Calculated properties

We ran DD-r2SCAN on Au incorporated on the Si sublattice (AuSi) in beta-trisilicon tetranitride (net spin 1 μB at charge 0 and 0 μB at charge -1) (remark: the spin is unsure) and found that its mass-weighted displacement ΔQ between the charge states (0/-1) is 1.86 amu^½ Å and its largest displacement of an atom between the charge states (0/-1) is 0.15 Å.
We ran r2SCAN+rVV10 on the band of the O-H stretch of hydrogen-bonded OH bonded to two Ga (the 3rd highest in wavenumber of 4 such; 2 modes per cell) on hydroxylated β-Ga2O3(010), with 5.8 terminal OH and 5.8 bridging OH per nm² (1.4 nm² cell) (remark: noisy force constants) and found that its Cartesian force constant between the bond's two atoms (along the bond) is 37.0 eV/Å².
When dissociative electron attachment to gas-phase CoF2(OH) yielding CoF(OH)⁻ + F is calculated with PBE0-D3(BJ)//ωB97X-D3(BJ) (remark: not checked against measurements), the thermochemical threshold energy at 0 K is 1.63 eV.
We ran r2SCAN with half a core hole on the mean spectrum of 8 random O atoms in low-density amorphous InGaZnO4 (5.53 g/cm³) (defect-free, quenched sample 4, 1 eV broadening, energy scale calibrated to ZnO's measured peak) (remark: not checked against measurements; a learned potential made the glass) and found that its peak cross-section of the O K-edge absorption (1st of 2 peaks) is 0.86 Mb and its peak cross-section of the O K-edge absorption (2nd of 2 peaks) is 0.97 Mb.
We ran one-shot HSE06 on r2SCAN+rVV10 orbitals and geometries on an unsupported (100) nanosheet comprising 6 cationic layers of orthorhombic Pca21-HfO2 (polar axis c, at -1.5% biaxial strain, bare) (remark: not checked against measurements) and found that its surface energy (mean of both faces, relative to the equally strained crystal) is 1.54 J/m², its energy relative to the bulk monoclinic (P21/c) phase without strain is 490.5 meV per cation and its energy of the equally strained crystal that it was cut from relative to the bulk monoclinic (P21/c) phase without strain is 97.0 meV per cation.
When the RuF5* ⟶ RuF4* + F* dissociation on the mixed Ru/Si-terminated (110) facet of RuSi (CsCl type) is calculated with harmonic transition-state theory on RPBE//rev-vdW-DF2, the log10 of the forward rate constant in s⁻¹ (200 °C) is -0.1, the log10 of the forward rate constant in s⁻¹ (300 °C) is 1.8, the log10 of the forward rate constant in s⁻¹ (400 °C) is 3.1, the log10 of the backward rate constant in s⁻¹ (300 °C, per site at unit coverages) is 1.1 and the log10 of the reaction probability per collision from the gas (300 °C) is 0.0.
We ran hybrid DFT (HSE06) on V_O–F complex near the a-SiO2/a-InGaZnO4 interface (1.2 Å into the amorphous InGaZnO4 from interface 2) (remark: one site in one model; includes a wider rearrangement of the stack; a lower structure may be missing; not checked against measurements) and found that its binding energy (positive if bound) relative to a free F atom (Fermi level at the VBM of amorphous InGaZnO4) is 3.10 eV and its binding energy (positive if bound) relative to a free F atom (Fermi level at mid-gap of amorphous InGaZnO4) is 4.41 eV.
When a Ga atom (neighbours O at 1.88, 1.88, 1.92, 2.07 and 2.21 Å; nearest metal In at 3.17 Å; 2.52 Å from the defect) at interstitial H (charge 0; as H on metal; nearest metals Zn at 1.7 Å, Ga at 2.5 Å, Ga at 2.8 Å, Ga at 2.9 Å and In at 2.9 Å) in amorphous indium gallium zinc oxide with an atomic ratio of In:Ga:Zn = 1:2:1 is calculated with DFT (r2SCAN) (remark: a learned potential made the glass; this method's Ga and In couplings were 30 to 70% too small in two measured radicals; the isotropic part lacks core polarization; this form is never the stable one in HSE06), the isotropic ⁶⁹Ga hyperfine coupling is -25.3 MHz, the principal ⁶⁹Ga hyperfine value (smallest in size) is -24.8 MHz, the principal ⁶⁹Ga hyperfine value (middle in size) is -25.2 MHz and the principal ⁶⁹Ga hyperfine value (largest in size) is -25.8 MHz.
We ran harmonic transition-state theory on r2SCAN+rVV10//rev-vdW-DF2 on surface decomposition of CH3CH* to CH2CH* + H* on the Si termination of tetragonal-phase WSi2(112) (remark: the same calculation in rev-vdW-DF2 missed its lab check on barriers; the surface itself rearranges) and found that its log10 of the forward rate constant in s⁻¹ (200 °C) is 2.1, its log10 of the forward rate constant in s⁻¹ (300 °C) is 4.0 and its log10 of the forward rate constant in s⁻¹ (400 °C) is 5.3.
When a free-standing (101) film of 5 cation layers cut from tetragonal (P42/nmc) ZrO2 (indexed on a 3.6 × 3.6 × 5.2 Å cell, with 4 × (O added as a peroxide) on each face per 45 Å² cell) is calculated with r2SCAN+rVV10 (remark: not checked against measurements; the k-mesh can miss a band edge), the electron affinity (from the bulk band edge, face with the higher vacuum level) is 3.44 eV and the electron affinity (from the bulk band edge, face with the lower vacuum level) is 3.30 eV.
We ran r2SCAN+rVV10 on Si(111):H with one H on every top-layer Si atom, plus 1.7 adsorbed H per nm² (1.15 nm² cell) (remark: a rebuilt layer, which a real surface needn't reach; from a provisional projection) and found that its mean ICOHP of the intact back bonds to Si before the modification (surface Si bonded to 1 H of the added atoms) is -5.54 eV and its mean ICOHP of the intact back bonds to Si after the modification (surface Si bonded to 1 H of the added atoms) is -5.55 eV.
When the reaction Si2H6(g) → SiH3* + SiH3* (dissociative adsorption) at the two atoms of one dimer (bare Si and bare Si) on Si(001) 2×1 surface, H-terminated away from the reaction site, with one C atom immediately beneath the site (2.36 nm² cell) is calculated with r2SCAN+rVV10, the length of the new Si-Si bond in the product (shorter of two) is 2.34 Å and the length of the new Si-Si bond in the product (longer of two) is 2.35 Å.